{"formula": "Cs2WNIBr4", "sg": "#107", "xc": "a search for surface states (r2SCAN)", "remark": "the crystal distorts in a learned potential", "computed energy range of the band gap covered by surface states [eV]": 0.12, "computed extension of filled surface states into the gap from the valence band edge [eV]": 0.08, "computed intrusion of empty surface bands into the bulk gap [eV]": 0.04}